DFT results

formula & symmetry & theory & ΔEf [eV per atom] \\
\hline
SrCu₉Zn₂ & I4₁/amd, no. 141 & DFT (r2SCAN) & -0.1 \\
Sr₂SnO₄ & Cmce, no. 64 & hybrid DFT (HSE06) & -2.4 \\
Sm₁₁Ni₄In₉ & Cmmm, no. 65 & DFT (r2SCAN) & -0.6 \\
BaNb2O6 & C2221 & DFT (r2SCAN) & -3.1 \\